DFT results

* GeH(SiH3)2-GeH3 in water, prior to attack on the bond marked by the dash: ωB97M-V/SMD//B3LYP-D4 Ge–Ge(leaving group) Wiberg bond index 0.99, IAO atomic charge at the Ge centre -0.08 e, leaving Ge atom charge (IAO) 0.29 e, HOMO energy level (E_HOMO) -9.432 eV, orbital energy of the possibly diffuse LUMO 1.057 eV
* first intermediate in the aqueous cleavage of the Ge-Ge bond of Ge(OH)3-GeH3 (a cluster model of germanium) by HF, 3 further explicit waters, etchant at 1 mol/L, associative path; at this point: adduct: ωB97M-V/SMD//B3LYP-D4 Ge–Ge(leaving group) Wiberg bond index 0.90, IAO atomic charge at the Ge centre 1.37 e, leaving Ge atom charge (IAO) 0.25 e, Wiberg index of the Ge–F bond just formed 0.40